| compound | symmetry | case | theory | remark | ionization energy [eV] |
|---|---|---|---|---|---|
| (0001) Mg<sub>3</sub>Ta<sub>6</sub>O<sub>11</sub> surface | P-3m1 | terminated by a half-occupied layer of Mg, with Mg and 3 O beneath, from the bulk band edges | DFT (r2SCAN) | - | 3.45 |
| (01-12) Ba<sub>3</sub>ZnNb<sub>2</sub>O<sub>9</sub> surface | P-3m1 | terminated by a half-occupied layer of O, with BaNbO beneath, from the bulk band edges | hybrid DFT (HSE06) | - | 6.49 |
| (010) La<sub>6</sub>BO<sub>6</sub>N<sub>3</sub> surface | Cmcm | terminated by 2 O, with LaN beneath, from the bulk band edges | DFT (r2SCAN) | - | 4.31 |
| (111) Sr<sub>4</sub>AlTaO<sub>8</sub> surface | Cmmm | terminated by a half-occupied layer of O, with 2 Sr beneath, from the bulk band edges | hybrid DFT (HSE06) | - | 4.89 |
| (01-12) LiCa<sub>3</sub>OsO<sub>6</sub> surface | R-3c | terminated by a half-occupied layer of LiCa, with O beneath, from the bulk band edges | DFT (r2SCAN) | - | 2.76 |
| La3Ni2O7 | Cmcm | (201) surface, ending in Ni over La and 2 O, from the bulk band edges | DFT (r2SCAN) | - | 3.62 |
| (100) AuInCr<sub>4</sub>S<sub>8</sub> surface | F-43m | terminated by a half-occupied layer of Au, with 2 S beneath, from the bulk band edges | hybrid DFT (HSE06) | - | 6.04 |
| (110) cubic Ca<sub>3</sub>AsN surface | - | terminated by a half-occupied layer of Ca, with CaAsN beneath, from the bulk band edges | hybrid DFT (HSE06) | The ionisation energy lies outside the usual range, so it may be wrong | 1.90 |